Calculated properties

| compound | symmetry | system | method | result |
|---|---|---|---|---|
| TiZrCN | #160 | neutral Ti vacancy, simulation box of 28 atoms | TASK | density of states within about 0.4 eV of the Fermi level 0.181 states/eV per atom |
| Cs₂AgPbCl₆ | #87 | Te dopant on a Cl site (site 1 of 2), 1 in every 18 substituted | optPBE-vdW | density of states within about 0.4 eV of the Fermi level 0.307 states/eV per atom |
| Pd₂AgTe₄ | #141 | Se dopant on a Te site, 1 in every 16 substituted | r2SCAN+SOC | density of states within about 0.4 eV of the Fermi level 0.549 states/eV per atom |
| Sr₂Ti₂O₅ | #123 | neutral Ti vacancy, simulation box of 36 atoms | HSE06 | density of states within about 0.4 eV of the Fermi level 0.216 states/eV per atom |
| Pt₇PdGe₃Si₅ | #6 | neutral Pt vacancy (next to 1 Ge, 4 Pt and 5 Si), simulation box of 32 atoms | HSE06 | density of states within about 0.4 eV of the Fermi level 0.212 states/eV per atom |
| Ca₂PtAu | #225 | neutral Au antisite on the Pt site, simulation box of 32 atoms | r2SCAN | density of states within about 0.4 eV of the Fermi level 0.462 states/eV per atom |
| ordered Hf₀.₅Ti₀.₅Te₂ | #74 | - | PBEsol | density of states within about 0.4 eV of the Fermi level 0.424 states/eV per atom; shear modulus (Hill average) 17.74 GPa; Young's modulus (Hill average) 46.15 GPa; Poisson's ratio (Hill average) 0.300; longitudinal speed of sound in a polycrystal 2.920 km/s; transverse speed of sound in a polycrystal 1.559 km/s |
| ZrWGe | #62 | - | PBEsol | density of states within about 0.4 eV of the Fermi level 0.419 states/eV per atom; shear modulus (Hill average) 101.3 GPa; Young's modulus (Hill average) 258.6 GPa; Poisson's ratio (Hill average) 0.276; longitudinal speed of sound in a polycrystal 5.394 km/s; transverse speed of sound in a polycrystal 3.002 km/s |
| MgSc3Fe8 | R3m | - | PBEsol | density of states within about 0.4 eV of the Fermi level 0.905 states/eV per atom; spin polarisation near the Fermi level -2.32 %; largest spin moment on one atom 1.607 μB |
| La₄Ge₂As | #122 | Si dopant on a Ge site, 1 in every 8 substituted | HISS | density of states within about 0.4 eV of the Fermi level 0.630 states/eV per atom |
| MgScPd₄Ga₂ | #166 | neutral Sc antisite on the Pd site (next to 4 Ga, 3 Mg and 1 Sc), simulation box of 32 atoms | HSE06 | density of states within about 0.4 eV of the Fermi level 0.379 states/eV per atom |
| silicon carbide | #8 | - | HSEsol | density of states within about 0.4 eV of the Fermi level 0.060 states/eV per atom |